Simulation summary

ordered LiBr0.25Cl0.75 [Pm-3m] / DFT-r2SCAN / formation energy: -2.0 eV per atom
Sr4NiPdCu2 [P-6m2] / DFT-r2SCAN / formation energy: -0.2 eV per atom
Sc2AlO [P6_3/mmc] / DFT-r2SCAN / formation energy: -1.8 eV per atom
Hg2MoO4 [P2/c] / r2SCAN+rVV10 / formation energy: -1.4 eV per atom
CaAgI [P-3m1] / r2SCAN+rVV10 / formation energy: -1.0 eV per atom
Li3Ru2CuSi2 [R-3m] / DFT-PBEsol / formation energy: -0.4 eV per atom
NbN [Pm-3m] / DFT-r2SCAN / formation energy: -0.7 eV per atom; vs experiment: NbN (phase not stated): formation enthalpy = -56.2 kcal/mol (298 K)
MgS [P3m1] / DFT-r2SCAN / formation energy: -1.6 eV per atom; vs experiment: MgS (niningerite, Fm-3m): formation enthalpy = -348 kJ/mol (298.15 K)
CaPd2P2 [I4/mmm] / r2SCAN+rVV10 / formation energy: -0.9 eV per atom
Li9Lu [R-3m], no spin / DFT-r2SCAN / formation energy: 0.1 eV per atom
A15 Mo3Ir / DFT-r2SCAN / formation energy: -0.1 eV per atom
RbGaH4 [F-43m] / DFT-PBEsol / formation energy: -0.2 eV per atom
Na3BiO4 [P2/c] / r2SCAN+rVV10 / formation energy: -1.6 eV per atom; vs experiment: formation enthalpy = -288 kcal/mol (298 K)
rock-salt CaO / DFT-HSE06 / formation energy: -3.0 eV per atom; vs experiment: formation enthalpy = -635.5 kJ/mol (cubic, 293 K)
TaI2F7 [C2/c] / rev-vdW-DF2 / formation energy: -2.2 eV per atom
BaAl2O4 [Cm] / DFT-PBEsol / formation energy: -3.0 eV per atom; vs experiment: BaAl2O4 (P63): formation enthalpy = -2327.6 kJ/mol (298 K)
AlWO4 [Immm] / DFT-r2SCAN / formation energy: -2.7 eV per atom
C5H4 [C2/m] / r2SCAN+rVV10 / formation energy: -0.1 eV per atom
YCl2 [C2/m] / r2SCAN+D4 / formation energy: -2.3 eV per atom
TiMoB4 [Pmmm] / DFT-r2SCAN / formation energy: -0.7 eV per atom
LiRaF3 [P63/mmc] / DFT-r2SCAN / formation energy: -3.7 eV per atom
Li2CaBeN2 [P-42_1m] / DFT-r2SCAN / formation energy: -0.8 eV per atom
Ca3Ga2Ge [Cmcm] / r2SCAN+rVV10 / formation energy: -0.6 eV per atom
pyrite-type PdSb2 / DFT-r2SCAN / formation energy: -0.3 eV per atom